Calculated properties

Q: What does DFT-HSE06 give for interstitial Ag in HfZrO4 in Cmmm (remark: this charge state isn't settled)?
A: The distance from the Ag atom to its nearest neighbour, O (charge -4) is 2.20 Å.